Crystal; Symmetry; Theory; Volume per atom [Å³ per atom]
Cd3HgS4; #215; DFT-r2SCAN; 25.6